Formula, Case, Method, Remark, Result
"In-Ga-Zn oxide (amorphous, 3:1:1 metal atomic ratio)", "In atom (bonded to 5 O at 2.05 to 2.27 Å), defect-free, melt-quenched sample 1", HSE06 on r2SCAN geometries, "such values missed their lab check, which had only other elements; a learned potential made the glass", quadrupole coupling C_Q of ¹¹⁵In 346 MHz
the reaction Ti(N(CH3)2)2Cl2(g) + 5/4 Al(CH3)3(g) → TiAl(s) + 1/4 Al(CH3)Cl2(g) + 2 CH3NCH2(g) + 3/2 CH3Cl(g) + 2 CH4(g), -, rev-vdW-DF2, "this method missed its lab check, putting depositions too far uphill", electronic reaction energy 3.72 eV; reaction free energy with each gas at 1 bar (200 °C) 1.66 eV; reaction free energy with each gas at 1 bar (300 °C) 1.26 eV; reaction free energy with each gas at 1 bar (400 °C) 0.87 eV
"In-Ga-Zn oxide (amorphous, 1:1:4 metal atomic ratio)", "In atom (bonded to 5 O; to 6 O without the defect; 2.44 Å from the defect) at an O vacancy (charge +2; the missing O was bonded to 1 In and 3 Zn; nearest metals Zn at 2.0 Å, Zn at 2.3 Å, In at 2.4 Å, Zn at 2.6 Å and Zn at 3.3 Å)", r²SCAN, "such values missed their lab check, which had only other elements; a learned potential made the glass", quadrupole coupling C_Q of ¹¹⁵In -385 MHz; field-gradient asymmetry η 0.56
gaseous Sb(SiH3)3, name: tris(silyl)antimony, ωB97M-V//ωB97X-D3(BJ), -, Sb 5p share of the orbital emptied by vertical ionization 63 %; Sb 5s share of the orbital emptied by vertical ionization 12 %; H 1s share of the orbital emptied by vertical ionization 12 %; Si 3p share of the orbital emptied by vertical ionization 11 %; root-mean-square radius of the orbital emptied by vertical ionization 2.0 Å